GGA-PBEsol predicts that Si7C [P-43m] has an average volume per atom of 17.2 Å³/atom.

GGA-PBE gives the Fe<sub>Mo</sub> defect (site 2 of 3) in ordered W<sub>0.25</sub>Mo<sub>0.75</sub>Se<sub>2</sub> [Pmm2] (1 in 6) a net spin magnetization integrated over the cell of 2 Bohr magnetons and a maximum spin magnetic moment on a single atom of 2.020 Bohr magnetons.

LAK gives the perovskite cadmium metastannate(001) surface (8.3 Å film) (remark: doubtful: it includes the strain energy of another functional's geometry) a surface energy of 1.37 J/m^2.

GGA-PBEsol predicts that the (110) surface of gamma-TiAl [P4/mmm] (16.0 Å film) has an electron work function of 4.10 eV.

r²SCAN gives the CsNC(010) surface [Amm2] (8.6 Å film) a surface energy of 0.16 J/m^2.

vdW-DF gives an ultrathin sheet of ordered In<sub>0.5</sub>Ga<sub>0.5</sub>S [R3m] (1 layer) an enthalpy of formation of -0.64 eV atom⁻¹.

GGA-PBE gives the m-hafnium oxide(010) surface (10.3 Å film) a VBM depth below vacuum of 3.61 eV.

PET-OMAD-S (machine-learned potential) predicts that Pd<sub>5</sub>PtGe<sub>3</sub> [Amm2] has an enthalpy of formation of -0.57 eV atom⁻¹.